DFT results

r2SCAN+rVV10 gives C$_{6}$H$_{6}$N$_{2}$O$_{2}$S in P2$_{1}$/c an avg. Bader charge (C) of 0.61 e, an avg. Bader charge (H) of 0.20 e, an avg. Bader charge (O) of -1.25 e, an avg. Bader charge (N) of -1.30 e and an avg. Bader charge (S) of 0.18 e.